Computed values

An O atom (bonded to 1 In, 1 Ga and 1 Zn; 3.91 Å from the defect) at interstitial H (charge +1; as a hydroxyl; nearest metals Zn at 2.5 Å, In at 2.6 Å, In at 2.6 Å, In at 3.3 Å and Zn at 3.4 Å) in a-InGaZnO (In:Ga:Zn = 4:1:1) was studied in HSE06 on r2SCAN geometries (remark: such values missed their lab check; a learned potential made the glass), where its quadrupole coupling C_Q of ¹⁷O equals 4.79 MHz. Within HSE06 on r2SCAN geometries, an O atom (bonded to 3 In; 3.80 Å from the defect) at interstitial H (charge +1; as a hydroxyl; nearest metals In at 2.6 Å, In at 2.7 Å, In at 2.8 Å, In at 2.9 Å and In at 3.0 Å) in amorphous In-Zn oxide (In:Zn = 5:1) (remark: such values missed their lab check; a learned potential made the glass) is found to have a quadrupole coupling C_Q of ¹⁷O of 5.02 MHz. An O atom (bonded to 3 In and 1 Ga; 3.38 Å from the defect) at an O vacancy (charge +2; the missing O was bonded to 4 In; nearest metals In at 2.1 Å, In at 2.2 Å, In at 2.4 Å, In at 2.7 Å and In at 3.2 Å) in indium gallium oxide (amorphous, 2 In per 1 Ga) was studied in DFT (r2SCAN) (remark: such values missed their lab check; a learned potential made the glass), where its quadrupole coupling C_Q of ¹⁷O equals -1.65 MHz and its field-gradient asymmetry η equals 0.70. Within LAK on r2SCAN geometries, an O atom (bonded to 4 Ga; 3.62 Å from the defect) at interstitial H (charge +1; as a hydroxyl; nearest metals Ga at 2.3 Å, Ga at 2.5 Å, Ga at 2.6 Å, Ga at 2.7 Å and Ga at 2.9 Å) in amorphous In-Ga oxide (In:Ga = 1:5) (remark: such values missed their lab check; a learned potential made the glass) is found to have a quadrupole coupling C_Q of ¹⁷O of -2.49 MHz. An O atom (bonded to 1 Ga and 2 Zn; 3.36 Å from the defect) at an O vacancy holding one H (charge -1; as H on metal; the missing O was bonded to 3 Ga and 1 Zn; nearest metals Ga at 1.6 Å, Ga at 1.7 Å, Ga at 2.3 Å, Zn at 2.6 Å and Ga at 3.4 Å) in gallium zinc oxide (amorphous, 5 Ga per 1 Zn) was studied in HSE06 on r2SCAN geometries (remark: such values missed their lab check; a learned potential made the glass; metals trap two of the electrons), where its quadrupole coupling C_Q of ¹⁷O equals 5.24 MHz. An O atom (bonded to 1 In and 2 Ga; 2.46 Å from the defect) at an O vacancy with one H 4.2 Å away (charge -1; as H on metal; the missing O was bonded to 2 In and 2 Ga; the metals nearest to the vacant site are In at 1.6 Å, Zn at 1.8 Å, Ga at 1.9 Å, Ga at 3.1 Å and Ga at 3.6 Å) in a-InGaZnO (In:Ga:Zn = 2:3:1) was studied in LAK on r2SCAN geometries (remark: such values missed their lab check; a learned potential made the glass; it may ionize in a larger cell; metals trap two of the electrons, and in HSE06 such forms are almost never as stable as charge +1), where its quadrupole coupling C_Q of ¹⁷O equals 5.06 MHz. An O atom (bonded to 2 In and 2 Zn; 3.47 Å from the defect) at an O vacancy (charge +2; the missing O was bonded to 2 In and 2 Zn; nearest metals Zn at 2.2 Å, In at 2.5 Å, In at 2.6 Å, Zn at 2.7 Å and Zn at 3.1 Å) in indium zinc oxide (amorphous, 1 In per 2 Zn) was studied in DFT (r2SCAN) (remark: such values missed their lab check; a learned potential made the glass), where its quadrupole coupling C_Q of ¹⁷O equals -3.85 MHz and its field-gradient asymmetry η equals 0.33. Within LAK on r2SCAN geometries, an O atom (bonded to 1 In, 1 Ga and 2 Zn; 3.00 Å from the defect) at an O vacancy holding two H (charge +2; as one H on metal and a hydroxyl; the missing O was bonded to 1 In, 1 Ga and 1 Zn; nearest metals Zn at 1.9 Å, Ga at 2.1 Å, In at 2.9 Å, Ga at 3.3 Å and Ga at 3.3 Å) in a-InGaZnO (In:Ga:Zn = 1:2:1) (remark: such values missed their lab check; a learned potential made the glass) is found to have a quadrupole coupling C_Q of ¹⁷O of 2.66 MHz. Within DFT (r2SCAN), an O atom (bonded to 1 In, 1 Ga and 2 Zn; 3.16 Å from the defect) at an O vacancy holding one H (charge +1; as H on metal; the missing O was bonded to 2 In and 2 Zn; nearest metals Zn at 1.7 Å, In at 2.2 Å, In at 2.5 Å, Zn at 2.7 Å and Ga at 3.2 Å) in amorphous In-Ga-Zn oxide (In:Ga:Zn = 1:1:2) (remark: such values missed their lab check; a learned potential made the glass) is found to have a quadrupole coupling C_Q of ¹⁷O of 3.99 MHz and a field-gradient asymmetry η of 0.50. An O atom (bonded to 1 In, 1 Ga and 2 Zn; 2.80 Å from the defect) at interstitial H (charge +1; as a hydroxyl; nearest metals Ga at 2.3 Å, Ga at 2.6 Å, In at 2.8 Å, Zn at 2.9 Å and In at 3.0 Å) in amorphous InGaZnO4 (cooled at 3 K/ps) was studied in HSE06 on r2SCAN geometries (remark: such values missed their lab check; a learned potential made the glass; includes a lasting rearrangement of the glass), where its quadrupole coupling C_Q of ¹⁷O equals 3.24 MHz. An O atom (bonded to 1 Ga and 2 Zn; 3.94 Å from the defect) at interstitial H (charge -1; as a hydroxyl; nearest metals Zn at 2.4 Å, Zn at 2.4 Å, Zn at 2.7 Å, Zn at 2.9 Å and Ga at 3.3 Å) in amorphous Ga-Zn oxide (Ga:Zn = 1:2) was studied in LAK on r2SCAN geometries (remark: such values missed their lab check; a learned potential made the glass; metals trap two of the electrons, and in HSE06 such forms are almost never as stable as charge +1; includes a lasting rearrangement of the glass), where its quadrupole coupling C_Q of ¹⁷O equals 5.04 MHz. An O atom (bonded to 3 Ga; 3.16 Å from the defect) at interstitial H (charge -1; as H on metal; nearest metals Ga at 1.7 Å, Zn at 1.8 Å, Ga at 2.8 Å, Ga at 3.0 Å and Ga at 3.1 Å) in a-InGaZnO (In:Ga:Zn = 1:4:1) was studied in LAK on r2SCAN geometries (remark: such values missed their lab check; a learned potential made the glass; usually not the lowest form at this charge), where its quadrupole coupling C_Q of ¹⁷O equals 5.26 MHz.